crystal & symmetry & system & functional & remark & result \\
\hline
FePtNi$_2$N & P4/mmm, no. 123 & - & r2SCAN-L & not the ground state; doubtful: it includes the strain energy of another functional's geometry & formation energy -0.1 eV per atom \\
MgGeBi2 & I-42d & - & N12 & without LO-TO splitting & highest phonon wavenumber at q = 0 (without LO–TO splitting) 220 cm⁻¹ \\
Pb$_2$CdSnTe$_4$ & P4mm, no. 99 & - & TPSS & doubtful: it includes the strain energy of another functional's geometry & formation energy -0.3 eV per atom \\
RaGa$_2$H$_6$ & R3m, no. 160 & - & DD-RSH-CAM & - & calculated band-gap energy 4.5 eV \\
Cd$_2$Zn$_3$S$_2$Te$_3$ & R3m, no. 160 & under 1 GPa & DFT (r2SCAN) & - & atomic volume 27 Å3/atom \\
W$_2$MnSe$_4$Te$_2$ & P3m1, no. 156 & - & PBEsol+DMFT & not the ground state & largest lasting magnetic moment of any d shell in the paramagnetic regime 2.719 μ_B; highest instantaneous on-site magnetic moment of the d electrons 3.084 μ_B \\
NiAuAgIn$_2$ & P3m1, no. 156 & - & MACE-MPA-0 (machine-learned potential) & - & lowest zone-center optical phonon frequency (negative if imaginary) 49.53 cm⁻¹ \\
ScAuF$_4$ & P4/mmm, no. 123 & - & MS-PBEl & - & atomic volume 14 Å3/atom \\
NdInOSe2 & P4/nmm & - & MACE-MPA-0 (machine-learned potential) & - & atomic volume 23 Å3/atom \\
K6OTe2 & Fm-3m & - & DFT (PBEsol) & - & formation energy -1.0 eV per atom \\
InB$_3$N$_4$ & P-43m, no. 215 & (111) biaxial strain, ε$_∥$ = +2%, ε$_⊥$ = 0 & DFT (r2SCAN) & - & calculated band-gap energy 3.7 eV \\
W$_3$Fe & Fm-3m, no. 225 & - & SevenNet-l3i5 (machine-learned potential) & not the ground state; without LO-TO splitting & highest phonon wavenumber at q = 0 (without LO–TO splitting) 157 cm⁻¹ \\